Computed values

According to DFT-r2SCAN, CdHf2Rh3 (10-12) in #164 has an electron work function of 4.46 eV. At the G0W0 from r2SCAN level, Ra3V4O13 in C2/c shows a calculated G₀W₀ quasiparticle band gap of 5.51 eV. At the r2SCAN+rVV10 level, Mg4NiRh (20-21) in #180 (nonmagnetic calculation) shows a surface formation energy of 1.38 J/m^2. According to r2SCAN+U+rVV10, Ba16CdI48Mn7 in #2 has a D_calc of 5.07 g/cm³ and a decomposition energy (negative if stable) of 4 meV/atom.